At the DD-PBE0 on HSE06 geometries level, Sc on Al's site next to a vacancy of N in wurtzite AlN [P63mc] (charge -2, spin 1/2, about C1 symmetry, nucleus: Al with 3 N at 1.95 to 1.98 Å, 2.77 Å from the atom with the most spin) shows a ²⁷Al quadrupolar coupling constant of -5.63 MHz and an atomic spin population (Voronoi partitioning) of 0.171 electrons.